First-principles data

Q: What does DFT-PBEsol give for the (100) facet of orthorhombic Cs3VO2S2 (Imm2) (6.5 Å slab)?
A: The ionization energy is 3.92 eV.